DFT results

formula, symmetry, method, modulus of rigidity (G) [GPa], E [GPa], Poisson ratio, density [g cm⁻³], bulk modulus (K) [GPa], elastic anisotropy (universal index)
Y2Pd5Au, I4/mmm, r2SCAN, 63.9, 166, 0.30, 10.8, 138, 0.16
Ag6PdF8, "P-31m, no. 162", r2SCAN, 13.2, 36.9, 0.40, 6.90, 53.3, 0.86
PrSbO4, P21/c, r2SCAN, 41.1, 113, 0.38, 6.68, 151, 16
Ta4CoCu, P4/mcc, r2SCAN, 81.8, 218, 0.33, 15, 219, 0.04
La2Ag3AuAl4, "P-4m2, no. 115", r2SCAN, 36.1, 95.0, 0.32, 7.10, 86.7, 0.49
MoNi6Zn, "P4/mmm, no. 123", r2SCAN, 106, 274, 0.29, 9.48, 222, 0.68
Fe2Co5, "R-3m, no. 166", r2SCAN, 107, 273, 0.27, 8.61, 202, 0.81
W3TeO12, P1, r2SCAN, 77.1, 165, 0.07, 7.16, 55.2, 1.1
Mg2Pd3O8, "C2/m, no. 12", r2SCAN, 52.4, 140, 0.33, 5.60, 133, 1.4
Ni6Sn2B, Fm-3m, r2SCAN, 52.6, 144, 0.37, 9.27, 184, 0.00
CoMn2Ti2S8, C2/m, r2SCAN, 36.2, 91.0, 0.26, 3.79, 61.3, 0.47
LaRuRhAs2, "I-4m2, no. 119", r2SCAN, 41.4, 111, 0.33, 8.47, 104, 2.5